Computed values

- SnPtS4 [P2/m], sheet, 1 layer: PBEsol conduction band minimum below the vacuum level 4.89 eV
- ordered Ag₂Se₀.₅Te₀.₅ (0 1 0) surface [Pc, monoclinic], thickness t = 4.3 Å: HSE06@PBE conduction band minimum below the vacuum level 3.64 eV
- zinc-blende ScN (1 1 0) surface [F4̄3m, cubic], thickness t = 8.6 Å: r²SCAN conduction band minimum below the vacuum level 1.92 eV
- wurtzite ZnTe [P63mc], (11-20) surface, 4.4 Å film: HSE06 conduction band minimum below the vacuum level 2.65 eV [experiment: ZnTe (cubic, F-43m): electron affinity 3.5 eV]